Computed values

formula  case  theory  d(H_ads–Ni_surf), shortest [Å]  d(H_ads–Al_surf), shortest [Å]
H(ads) on NiAl(110) with Al/Ni termination and 3.2 I(ads) per nm² already present  periodic surface cell of 0.94 square nanometres  rev-vdW-DF2  1.70  2.00